transition-state theory on rev-vdW-DF2//r2SCAN+rVV10 (no better than guessing on published processes) gives the initial uptake of tricarbonyl(2,3-dimethylbutadiene)ruthenium after the inhibitor acetylacetone (enol) (100 Pa; a layer with a one-molecule gap in each cell wherever it stays) on Ru(0001) (bare) versus SiOCH, represented by methylated amorphous SiO2 with 2.8 Si–CH3 and 1.4 OH per nm² (precursor pressure of 10 Pa) (remark: this method missed its lab check on sticking probabilities; first steps on ideal surfaces, not a film's selectivity; one patch of a glass that a learned potential made; the slab may have a lower form; this approach missed its lab check on selectivity; uptake on Ru(0001) may be too high; uptake on SiOCH may be too low) a log10[uptake rate on Ru(0001) / uptake rate on SiOCH] at 150 °C of 14.3.